Calculated properties

r²SCAN gives Mg3Mn2HgS6 (space group P3m1) (remark: not the ground state) a formation enthalpy of -1.2 eV per atom.
MS-B86bl gives tetragonal SrNiSi (space group P4/nmm) a formation enthalpy of -0.4 eV per atom.
r²SCAN predicts that hexagonal ZnSi3 (space group P-6m2) has a formation enthalpy of 0.6 eV per atom.
SCAN predicts that triclinic SiGe3S4Se4 (space group P1) (remark: doubtful: it includes the strain energy of another functional's geometry) has a formation enthalpy of -0.4 eV per atom.
rev-vdW-DF2 gives cubic MgZrPdCu (space group F-43m) a formation enthalpy of -0.4 eV per atom.
PET-OMat-S (machine-learned potential) predicts that CdZn2Te3 (space group Cc) has a formation enthalpy of -0.5 eV per atom.
HSE06 predicts that monoclinic In3GaAsSb3 (space group Pm) has a formation enthalpy of -0.2 eV per atom.
HSE06 predicts that monoclinic Zn4Cd2Te5Se (space group Cm) has a formation enthalpy of -0.6 eV per atom.